DFT results

With PBEsol on r2SCAN+rVV10 geometries, we obtain for an unsupported (010) nanosheet comprising 6 cationic layers of orthorhombic Pca21-ZrO₂ (polar axis c, 2×1 cell, bare, doped with 2 N for O and 1 O vacancy per 54 Å² cell, dopants in the second cation layer) (remark: the same calculation in r2SCAN+rVV10 missed its lab check; the doped film is only metastable; includes a rearrangement of a face with the dopants in the middle) a dopant segregation energy with respect to the film centre (negative if favourable) of -0.042 eV per N. With PBEsol on r2SCAN+rVV10 geometries, we obtain for a β-Ga₂O₃ film (C2/m phase, (100) orientation, free-standing, 6 cation layers) (indexed on a 12.2 × 3.0 × 5.8 Å cell, 2×1 cell, bare, doped with 2 N for O and 1 O vacancy per 35 Å² cell, dopants in the outermost cation layer) (remark: the same calculation in r2SCAN+rVV10 missed its lab check) a dopant segregation energy with respect to the film centre (negative if favourable) of 0.053 eV per N. Calculations on a freestanding (001)-oriented monoclinic Hf₀.₅Zr₀.₅O₂ (P21/c) thin film with a thickness of 6 cation layers (Hf and Zr in alternate planes, 2×1 cell, bare, doped with 2 N for O and 1 O vacancy per 53 Å² cell, dopants in the outermost cation layer at the face with the lower vacuum level before doping) with PBEsol on r2SCAN+rVV10 geometries (remark: the same calculation in r2SCAN+rVV10 missed its lab check; the doped film is only metastable with the dopants in the middle) yield a dopant segregation energy with respect to the film centre (negative if favourable) of -0.647 eV per N. Calculations on a freestanding (001)-oriented monoclinic HfO₂ (P21/c) thin film with a thickness of 6 cation layers (2×1 cell, bare, doped with 1 N for O and 1 F for O per 53 Å² cell, dopants in the second cation layer) with r2SCAN on r2SCAN+rVV10 geometries (remark: the same calculation in r2SCAN+rVV10 missed its lab check) yield a dopant segregation energy with respect to the film centre (negative if favourable) of -0.031 eV per N.